{"formula": "clean W(110) surface", "case": "surface W atom (bonded to 10 W, and to Al of the adsorbate; level with the adsorbate-free surface's top heavy atom; one of 2 alike) beside reacted AlMe2Cl (split into C2H6Al (on W) and Cl (on W)), coverage = 0.88/nm2", "xc": "r2SCAN ΔSCF on r2SCAN+rVV10 geometries", "remark": "its lab check passed, but had no case like this; other products may be lower", "W 4f7/2 core-level binding energy relative to EF (calibrated against one experimental peak) [eV]": 31.02, "W 4f7/2 core-level shift with respect to the substrate line [eV]": -0.37, "W 4f7/2 XPS shift due to initial-state effects, measured from the substrate's own peak [eV]": -0.25, "core-hole screening contribution to the W 4f7/2 BE shift relative to the substrate signal [eV]": -0.12}